Simulation summary

crystal & symmetry & system & theory & remark & result \\
\hline
Si-site vacancy at the Sc/Si-terminated surface of the CrB-type ScSi(010) slab & - & ideal surface with the energetically preferred termination & DFT-PBEsol & the same calculation in r2SCAN missed its lab check on pure metals' adatoms; uses lower magnetic states in which it wasn't relaxed & migration barrier parallel to [001] 2.80 eV; ΔE$_f$ + ΔE$_m$ for diffusive transport along [001], stoichiometric crystal at 300 °C 4.82 eV; migration barrier across [001] 3.42 eV; sum of formation and migration energies for diffusion across [001], stoichiometric composition at 300 °C 5.43 eV \\
Cu & Fm-3m & iridium diffusion via vacancies, substitutional on the Cu site, paired with V_Cu & DFT-r2SCAN & not checked against measurements & migration barrier in all three dimensions 1.53 eV; highest saddle-point energy for solute jumps, relative to the most stable solute–vacancy pair 1.53 eV; solute–vacancy binding energy (positive = attractive) 0.04 eV \\
fcc Pt & - & N$_{i}$ migration, path: the lowest for long-range travel & RPBE & - & E$_m$ 1.62 eV \\
diffusion of the Co self-interstitial along the coincidence interface of B20 CoSi(001) with two sheets of graphene & - & cell matching 4:15, misorientation 15°, strain on graphene 0.8%/-3% & RPBE+D4 & the same calculation in r2SCAN missed its lab check; an idealized interface; its dispersion energy is unsure; not relaxed in its magnetic state; the interface was relaxed in a higher electronic state & E$_m$ along [100] 1.64 eV \\
beta-Ga2O3 & C2/m & Si migration by the vacancy mechanism, path: the lowest for long-range travel within one plane, on Ga's site, paired with a vacancy of Ga, charge -2 & DFT-HSE06 & depends on the cell's size; not checked against measurements & E$_m$ 3.28 eV \\
C54 TiSi$_2$ & Fddd & C$_{i}$ migration, path: the lowest for long-range travel along one line & RPBE & not checked against measurements & E$_m$ 0.85 eV \\
zinc-blende InP & F-43m & Li migration by the interstitial mechanism, path: the lowest for long-range travel, charge +1 & DFT-r2SCAN & - & E$_m$ 0.62 eV \\
theta-Al$_2$O$_3$ & C2/m & Ga$_{i}$ migration, path: the lowest for long-range travel along one line, charge +1 & DFT-r2SCAN & not checked against measurements & E$_m$ 0.58 eV \\